Computed values

At the PBEsol on HSE06 geometries level, N on C's site next to a vacancy of C in 3C-SiC in F-43m (3C polytype, charge 0, spin 1/2, about Cs symmetry, nucleus: C with 4 Si at 1.87 to 1.89 Å, 1.87 Å from the atom with the most spin, mean of 2 alike) shows a ¹³C Fermi contact term a of 18.6 MHz, an anisotropic ¹³C HFC A_aniso (A∥ = A_iso + 2A_aniso) of 1.78 MHz and a net spin within the atom's Voronoi cell of 0.020 electrons.
According to r2SCAN on HSE06 geometries, a substitutional titanium atom (Ti_{C}) in cubic diamond (C) (charge -1, spin 1/2, about D2d symmetry, nucleus: C with 4 C at 1.54 to 1.56 Å, 2.95 Å from the atom with the most spin, mean of 8 alike) (remark: in a test radical the isotropic part was over 25% off the all-electron value) has a ¹³C Fermi contact term a of 4.61 MHz and an anisotropic ¹³C HFC A_aniso (A∥ = A_iso + 2A_aniso) of 0.58 MHz.